Computed values

PBE0-D3(BJ) gives the gas-phase reaction HfCl3(NiPr2) → HfHCl3 + iPrN=CMe2 a magnitude of the imaginary vibrational frequency at the first-order saddle point of 109 cm⁻¹, a d(C-H) of the breaking bond in the transition state of 2.081 angstrom, a d(Hf-N) of the breaking bond in the transition state of 2.283 angstrom and a RTS(Hf-H) for bond formation of 1.876 angstrom.
PBE0-D3(BJ) gives the gas-phase reaction As(OMe)3 + NH3 → As(NH2)(OMe)2 + MeOH a magnitude of the imaginary vibrational frequency at the first-order saddle point of 464 cm⁻¹, a d(N-H) of the breaking bond in the transition state of 1.411 angstrom, a d(As-O) of the breaking bond in the transition state of 2.157 angstrom, a RTS(O-H) for bond formation of 1.089 angstrom and a RTS(As-N) for bond formation of 2.072 angstrom.
PBE0-D3(BJ) gives the gas-phase reaction GeH3(NEtMe) → GeH2 + HNEtMe a magnitude of the imaginary vibrational frequency at the first-order saddle point of 1473 cm⁻¹, a d(Ge-H) of the breaking bond in the transition state of 1.613 angstrom, a d(Ge-N) of the breaking bond in the transition state of 1.993 angstrom and a RTS(N-H) for bond formation of 1.505 angstrom.
PBE0-D3(BJ) predicts that the gas-phase reaction SiH3(NEtMe) → SiH2 + HNEtMe has a magnitude of the imaginary vibrational frequency at the first-order saddle point of 1542 cm⁻¹, a d(Si-H) of the breaking bond in the transition state of 1.602 angstrom, a d(Si-N) of the breaking bond in the transition state of 1.879 angstrom and a RTS(N-H) for bond formation of 1.404 angstrom.
PBE0-D3(BJ) gives the gas-phase reaction TiH(OtBu)3 → Ti(OtBu)2 + tBuOH a magnitude of the imaginary vibrational frequency at the first-order saddle point of 1169 cm⁻¹, a d(Ti-H) of the breaking bond in the transition state of 1.865 angstrom, a d(Ti-O) of the breaking bond in the transition state of 1.937 angstrom and a RTS(O-H) for bond formation of 1.180 angstrom.
PBE0-D3(BJ) gives the gas-phase reaction Rh(C5Me5)(CO)2 + H2 → RhH(CO)2 + C5Me5H a magnitude of the imaginary vibrational frequency at the first-order saddle point of 1023 cm⁻¹, a H-H distance of the breaking bond at the TS of 1.052 angstrom, a d(Rh-C) of the breaking bond in the transition state of 2.841 angstrom, a RTS(C-H) for bond formation of 1.476 angstrom and a RTS(Rh-H) for bond formation of 1.681 angstrom.
PBE0-D3(BJ) gives the gas-phase reaction Ge(NEtMe)4 → Ge(NHMe)(NEtMe)3 + C2H4 a magnitude of the imaginary vibrational frequency at the first-order saddle point of 808 cm⁻¹, a d(C-H) of the breaking bond in the transition state of 1.745 angstrom, a d(N-C) of the breaking bond in the transition state of 1.562 angstrom and a RTS(N-H) for bond formation of 1.127 angstrom.
PBE0-D3(BJ) predicts that the gas-phase reaction SiHMe3 + NH3 → SiMe3(NH2) + H2 has a magnitude of the imaginary vibrational frequency at the first-order saddle point of 1110 cm⁻¹, a d(N-H) of the breaking bond in the transition state of 1.156 angstrom, a d(Si-H) of the breaking bond in the transition state of 1.951 angstrom, an internuclear distance of the partially formed H-H bond in the activated complex of 1.214 angstrom and a RTS(Si-N) for bond formation of 1.907 angstrom.
PBE0-D3(BJ) gives the gas-phase reaction Ru(iPr-amd)2(CO)2 + NH3 → Ru(NH2)(iPr-amd)(CO)2 + HiPr-amd (iPr-amd: N,N'-diisopropylacetamidinato) a magnitude of the imaginary vibrational frequency at the first-order saddle point of 753 cm⁻¹, a d(N-H) of the breaking bond in the transition state of 1.306 angstrom, a d(Ru-N) of the breaking bond in the transition state of 3.301 angstrom, a RTS(N-H) for bond formation of 1.222 angstrom and a RTS(Ru-N) for bond formation of 2.112 angstrom.
PBE0-D3(BJ) predicts that the gas-phase reaction La(NEtMe)3 + NH3 → La(NH2)(NEtMe)2 + HNEtMe has a magnitude of the imaginary vibrational frequency at the first-order saddle point of 1266 cm⁻¹, a d(N-H) of the breaking bond in the transition state of 1.296 angstrom, a d(La-N) of the breaking bond in the transition state of 2.515 angstrom, a RTS(N-H) for bond formation of 1.337 angstrom and a RTS(La-N) for bond formation of 2.546 angstrom.
PBE0-D3(BJ) gives the gas-phase reaction Ca(OEt)2 → Ca(OH)(OEt) + C2H4 a magnitude of the imaginary vibrational frequency at the first-order saddle point of 762 cm⁻¹, a d(C-H) of the breaking bond in the transition state of 1.701 angstrom, a d(O-C) of the breaking bond in the transition state of 1.545 angstrom and a RTS(O-H) for bond formation of 1.072 angstrom.
PBE0-D3(BJ) predicts that the gas-phase reaction SiF3(OMe) → SiHF3 + HCHO has a magnitude of the imaginary vibrational frequency at the first-order saddle point of 488 cm⁻¹, a d(C-H) of the breaking bond in the transition state of 1.622 angstrom, a d(Si-O) of the breaking bond in the transition state of 2.020 angstrom and a RTS(Si-H) for bond formation of 1.555 angstrom.
PBE0-D3(BJ) predicts that the gas-phase reaction ZnH(OtBu) → Zn + tBuOH has a magnitude of the imaginary vibrational frequency at the first-order saddle point of 1094 cm⁻¹, a d(Zn-H) of the breaking bond in the transition state of 1.613 angstrom, a d(Zn-O) of the breaking bond in the transition state of 1.928 angstrom and a RTS(O-H) for bond formation of 1.665 angstrom.
PBE0-D3(BJ) predicts that the gas-phase reaction InMe2(NEtMe) → InHMe2 + MeN=CHMe has a magnitude of the imaginary vibrational frequency at the first-order saddle point of 756 cm⁻¹, a d(C-H) of the breaking bond in the transition state of 1.648 angstrom, a d(In-N) of the breaking bond in the transition state of 2.288 angstrom and a RTS(In-H) for bond formation of 1.930 angstrom.
PBE0-D3(BJ) gives the gas-phase reaction Al(CH3CH(CH2)CH3)Cl2 → Al(CH3)Cl2 + CH3CHCH2 an abs(ν_imag) at the TS of 453 cm⁻¹, a C–C distance at the transition state (breaking bond) of 2.154 angstrom, an Al–C distance in the transition state, breaking bond of 1.987 angstrom and a r(Al···C) of the newly forming bond in the transition structure of 2.088 angstrom.
PBE0-D3(BJ) gives the gas-phase reaction Ir(EtCp)(cod) + H2O → Ir(OH)(cod) + EtCpH (cod: 1,5-cyclooctadiene) a magnitude of the imaginary vibrational frequency at the first-order saddle point of 903 cm⁻¹, a d(O-H) of the breaking bond in the transition state of 1.339 angstrom, a d(Ir-C) of the breaking bond in the transition state of 3.197 angstrom, a RTS(C-H) for bond formation of 1.281 angstrom and a RTS(Ir-O) for bond formation of 2.037 angstrom.
PBE0-D3(BJ) predicts that the gas-phase reaction Al(CH3CH(CH2)CH3)2(Me-amd) → Al(CH3CH(CH2)CH3)(Me-amd)(CH3) + CH3CHCH2 (Me-amd: N,N'-dimethylacetamidinate) has an abs(ν_imag) at the TS of 415 cm⁻¹, a C–C distance at the transition state (breaking bond) of 2.226 angstrom, an Al–C distance in the transition state, breaking bond of 2.07 angstrom and a r(Al···C) of the newly forming bond in the transition structure of 2.218 angstrom.
PBE0-D3(BJ) gives the gas-phase reaction GeH3(SiH3) → GeH2 + SiH4 a magnitude of the imaginary vibrational frequency at the first-order saddle point of 406 cm⁻¹, a d(Ge-H) of the breaking bond in the transition state of 1.719 angstrom, a d(Ge-Si) of the breaking bond in the transition state of 2.422 angstrom and a RTS(Si-H) for bond formation of 1.779 angstrom.
PBE0-D3(BJ) predicts that the gas-phase reaction Ga(nBu)Cl2 → GaHCl2 + C4H8 (C4H8: 1-butene) has a magnitude of the imaginary vibrational frequency at the first-order saddle point of 753 cm⁻¹, a d(C-H) of the breaking bond in the transition state of 1.720 angstrom, a d(Ga-C) of the breaking bond in the transition state of 2.059 angstrom and a RTS(Ga-H) for bond formation of 1.657 angstrom.
ωB97M-V gives the gas-phase reaction SiH3Br → SiH2 + HBr an abs(ν_imag) at the TS of 258 cm⁻¹, a Si–Br distance in the transition state, breaking bond of 2.816 angstrom, a Si–H distance in the transition state, breaking bond of 1.956 angstrom and a r(Br···H) of the newly forming bond in the transition structure of 1.498 angstrom.
PBE0-D3(BJ) predicts that the gas-phase reaction Co(EtCp)2 + HF → Co(EtCp)F + EtCpH (remark: a ground state's spin is unsure) has a magnitude of the imaginary vibrational frequency at the first-order saddle point of 839 cm⁻¹, a d(F-H) of the breaking bond in the transition state of 1.164 angstrom, a d(Co-C) of the breaking bond in the transition state of 3.128 angstrom, a RTS(C-H) for bond formation of 1.388 angstrom and a RTS(Co-F) for bond formation of 1.918 angstrom.
PBE0-D3(BJ) predicts that the gas-phase reaction Zr(NMe2)4 + H2O → Zr(NMe2)3(OH) + HNMe2 has a magnitude of the imaginary vibrational frequency at the first-order saddle point of 294 cm⁻¹, a d(O-H) of the breaking bond in the transition state of 1.083 angstrom, a d(Zr-N) of the breaking bond in the transition state of 2.226 angstrom, a RTS(N-H) for bond formation of 1.475 angstrom and a RTS(Zr-O) for bond formation of 2.382 angstrom.
PBE0-D3(BJ) predicts that the gas-phase reaction ZnCl(OiPr) → ZnCl(OH) + propene has a magnitude of the imaginary vibrational frequency at the first-order saddle point of 1782 cm⁻¹, a d(C-H) of the breaking bond in the transition state of 1.375 angstrom, a d(O-C) of the breaking bond in the transition state of 1.901 angstrom and a RTS(O-H) for bond formation of 1.252 angstrom.
PBE0-D3(BJ) gives the gas-phase reaction Mo(OEt)4 → Mo(OH)(OEt)3 + C2H4 a magnitude of the imaginary vibrational frequency at the first-order saddle point of 1757 cm⁻¹, a d(C-H) of the breaking bond in the transition state of 1.468 angstrom, a d(O-C) of the breaking bond in the transition state of 1.793 angstrom and a RTS(O-H) for bond formation of 1.193 angstrom.
PBE0-D3(BJ) predicts that the gas-phase reaction MoI4 + SiH4 → MoHI3 + SiH3I has a magnitude of the imaginary vibrational frequency at the first-order saddle point of 238 cm⁻¹, a d(Si-H) of the breaking bond in the transition state of 1.619 angstrom, a d(Mo-I) of the breaking bond in the transition state of 2.817 angstrom, a RTS(Mo-H) for bond formation of 1.827 angstrom and a RTS(I-Si) for bond formation of 2.925 angstrom.
PBE0-D3(BJ) predicts that the gas-phase reaction SnCl3(NHtBu) → SnCl3(NH2) + Me2C=CH2 has a magnitude of the imaginary vibrational frequency at the first-order saddle point of 1325 cm⁻¹, a d(C-H) of the breaking bond in the transition state of 1.242 angstrom, a d(N-C) of the breaking bond in the transition state of 2.330 angstrom and a RTS(N-H) for bond formation of 1.523 angstrom.
PBE0-D3(BJ) predicts that the gas-phase reaction MoCl5 + SiH4 → MoHCl4 + SiH3Cl has a magnitude of the imaginary vibrational frequency at the first-order saddle point of 180 cm⁻¹, a d(Si-H) of the breaking bond in the transition state of 1.669 angstrom, a d(Mo-Cl) of the breaking bond in the transition state of 2.480 angstrom, a RTS(Mo-H) for bond formation of 1.782 angstrom and a RTS(Cl-Si) for bond formation of 2.443 angstrom.
PBE0-D3(BJ) gives the gas-phase reaction Se(OEt)2 → SeH(OEt) + MeCHO a magnitude of the imaginary vibrational frequency at the first-order saddle point of 419 cm⁻¹, a d(C-H) of the breaking bond in the transition state of 1.310 angstrom, a d(Se-O) of the breaking bond in the transition state of 2.186 angstrom and a RTS(Se-H) for bond formation of 1.780 angstrom.
PBE0-D3(BJ) predicts that the gas-phase reaction TiF4 + NH3 → TiF3(NH2) + HF has a magnitude of the imaginary vibrational frequency at the first-order saddle point of 78 cm⁻¹, a d(N-H) of the breaking bond in the transition state of 1.561 angstrom, a d(Ti-F) of the breaking bond in the transition state of 2.355 angstrom, a RTS(F-H) for bond formation of 0.994 angstrom and a RTS(Ti-N) for bond formation of 1.958 angstrom.
PBE0-D3(BJ) predicts that the gas-phase reaction MgCp2 + H2O → MgCp(OH) + CpH has a magnitude of the imaginary vibrational frequency at the first-order saddle point of 635 cm⁻¹, a d(O-H) of the breaking bond in the transition state of 1.441 angstrom, a d(Mg-C) of the breaking bond in the transition state of 3.169 angstrom, a RTS(C-H) for bond formation of 1.255 angstrom and a RTS(Mg-O) for bond formation of 1.898 angstrom.
PBE0-D3(BJ) gives the gas-phase reaction Ni(acac)2 + HF → NiF(acac) + Hacac (acac: acetylacetonato) (remark: a ground state's spin is unsure) a magnitude of the imaginary vibrational frequency at the first-order saddle point of 114 cm⁻¹, a d(F-H) of the breaking bond in the transition state of 1.000 angstrom, a d(Ni-O) of the breaking bond in the transition state of 2.326 angstrom, a RTS(O-H) for bond formation of 1.419 angstrom and a RTS(Ni-F) for bond formation of 2.090 angstrom.
PBE0-D3(BJ) gives the gas-phase reaction SiMe3Et → SiHMe3 + C2H4 a magnitude of the imaginary vibrational frequency at the first-order saddle point of 684 cm⁻¹, a d(C-H) of the breaking bond in the transition state of 1.680 angstrom, a d(Si-C) of the breaking bond in the transition state of 2.350 angstrom and a RTS(Si-H) for bond formation of 1.629 angstrom.